With rev-vdW-DF2, we obtain for TaWTe₄ in P-6m2, hexagonal (+1.5% shear strain between [1-100] and [0001]) a ⟨dNN⟩ of 2.768 Å, a minimum distance from Ta to its nearest neighbors of 2.789 Å and a first-shell Ta bond distance (max.) of 2.793 Å.

With PBEsol, we obtain for ordered GaP₀.₅Sb₀.₅ in R3m, rhombohedral (on the lattice of Ga2AsSb) a ⟨dNN⟩ of 2.490 Å and an average distance from the P site to its 4 nearest neighbors of 2.482 Å.

Calculations on AlBNP in P-6m2 (+3% shear strain between [1-100] and [11-20]) with PBE+D3(BJ) yield a ⟨dNN⟩ of 1.818 Å, a minimum distance from Al to its nearest neighbors of 1.820 Å and a first-shell Al bond distance (max.) of 1.830 Å.

With PBEsol, we obtain for a 2D sheet of germanium selenide (on the lattice of GeS) a ⟨dNN⟩ of 2.518 Å, a thickness between the outermost atoms of 2.713 Å and an average distance from the Se site to its 3 nearest neighbors of 2.596 Å.

Calculations on V₂WCN₂ in Pm, monoclinic (on the lattice of Ta2WCN2) with r2SCAN yield a ⟨dNN⟩ of 2.028 Å and an average V-site bond length (first coordination sphere) of 2.115 Å.

With r2SCAN+rVV10, we obtain for ordered NbW₀.₅Mo₀.₅S₄ in Pmm2, orthorhombic (+3% biaxial strain in the (010) plane, other dimensions held) a ⟨dNN⟩ of 2.462 Å, a minimum distance from Mo to its nearest neighbors of 2.453 Å and a first-shell Mo bond distance (max.) of 2.467 Å.

Calculations on ordered LiTa₀.₅Nb₀.₅O₃ in R3, rhombohedral (+4.5% biaxial strain in the (0001) plane, other dimensions held) with PBE yield a ⟨dNN⟩ of 1.998 Å, a minimum distance from Ta to its nearest neighbors of 1.931 Å and a first-shell Ta bond distance (max.) of 2.154 Å.

Calculations on CoAg in P-6m2, hexagonal (on the lattice of CoCu) with PBE yield a ⟨dNN⟩ of 2.492 Å and an average distance from the Ag site to its 12 nearest neighbors of 2.532 Å.

With PBEsol, we obtain for Ga₂AlBP₄ in Pm, monoclinic (-4.5% biaxial strain in the (001) plane, other dimensions held) a ⟨dNN⟩ of 2.107 Å, a minimum distance from Al to its nearest neighbors of 2.251 Å and a first-shell Al bond distance (max.) of 2.292 Å.

With PBEsol, we obtain for a 2D sheet of SnSb₂Te₄ (+2% biaxial strain in its plane) a ⟨dNN⟩ of 3.052 Å, a thickness between the outermost atoms of 10.78 Å, a minimum distance from Sb to its nearest neighbors of 2.995 Å and a first-shell Sb bond distance (max.) of 3.169 Å.

With PBE, we obtain for TaRuCoIn in P4mm (on the lattice of TaRuCoAl) a ⟨dNN⟩ of 2.599 Å and an average distance from the In site to its 14 nearest neighbors of 2.835 Å.

With PBEsol, we obtain for Sr₂TiRuO₆ in I4/m, tetragonal (+3% uniaxial strain along [001], other dimensions held) a ⟨dNN⟩ of 2.104 Å, a minimum distance from O to its nearest neighbors of 1.945 Å and a first-shell O bond distance (max.) of 2.015 Å.

Calculations on scandium oxide in R3m, rhombohedral (+1% uniaxial strain along [1-100], other dimensions held) with PBEsol yield a ⟨dNN⟩ of 2.047 Å, a minimum distance from Sc to its nearest neighbors of 1.975 Å and a first-shell Sc bond distance (max.) of 2.267 Å.

Calculations on a 2D sheet of tantalum diselenide (+1.5% uniaxial strain along a shortest lattice vector, other dimensions held) with PBE yield a ⟨dNN⟩ of 2.613 Å, a thickness between the outermost atoms of 3.339 Å, a minimum distance from Se to its nearest neighbors of 2.613 Å and a first-shell Se bond distance (max.) of 2.624 Å.

With PBEsol, we obtain for ordered Ga₀.₁₂₅Al₀.₈₇₅N in Pmm2, orthorhombic (+1.5% uniaxial strain along [001], other dimensions held) a ⟨dNN⟩ of 1.906 Å, a minimum distance from Ga to its nearest neighbors of 1.946 Å and a first-shell Ga bond distance (max.) of 1.956 Å.

Calculations on AuMg₃ in P6₃/mmc, hexagonal (on the lattice of AuHg3) with PBE+D3(BJ) yield a ⟨dNN⟩ of 2.930 Å and an average distance from the Mg site to its 12 nearest neighbors of 3.140 Å.

With PBE, we obtain for ordered PtGe₀.₅Si₀.₅ in Pmc2₁, orthorhombic (+4.5% shear strain between [100] and [001]) a ⟨dNN⟩ of 2.440 Å, a minimum distance from Si to its nearest neighbors of 2.403 Å and a first-shell Si bond distance (max.) of 3.021 Å.

Calculations on InGaSSe in Pm (+1.5% uniaxial strain along [100], other dimensions held) with PBE+D3(BJ) yield a ⟨dNN⟩ of 2.493 Å, a minimum distance from Se to its nearest neighbors of 2.495 Å and a first-shell Se bond distance (max.) of 2.631 Å.

Calculations on BiAlO3 in R3c (on the lattice of BiFeO3) with PBEsol yield a ⟨dNN⟩ of 1.986 Å and an average distance from the Al site to its 6 nearest neighbors of 1.986 Å.

With PBE, we obtain for a 2D sheet of WSeTe a ⟨dNN⟩ of 2.660 Å, a thickness between the outermost atoms of 4.241 Å, a lattice parameter along the a axis of 3.407 Å, a unit-cell edge length b of 6.027 Å and an average distance from the W site to its 8 nearest neighbors of 2.733 Å.

Calculations on ZnPbSe₂ in P4mm, tetragonal (on the lattice of ZnPbS2) with r2SCAN yield a ⟨dNN⟩ of 2.599 Å and an average distance from the Se site to its 2 nearest neighbors of 2.419 Å.

Calculations on Mg₂SO in P4/mmm, tetragonal (+1% biaxial strain in the (001) plane, other dimensions held) with PBEsol yield a ⟨dNN⟩ of 2.378 Å, a minimum distance from S to its nearest neighbors of 2.378 Å and a first-shell S bond distance (max.) of 2.429 Å.

Calculations on a 2D sheet of NbTeSe with PBEsol yield a ⟨dNN⟩ of 2.653 Å, a thickness between the outermost atoms of 3.849 Å, a lattice parameter along the a axis of 3.476 Å, a unit-cell edge length b of 6.042 Å and an average distance from the Nb site to its 6 nearest neighbors of 2.686 Å.

Calculations on VSn₃S₇Se in P3m1, trigonal (+2% biaxial strain in the (0001) plane, other dimensions held) with rev-vdW-DF2 yield a ⟨dNN⟩ of 2.572 Å, a minimum distance from Sn to its nearest neighbors of 2.597 Å and a first-shell Sn bond distance (max.) of 2.697 Å.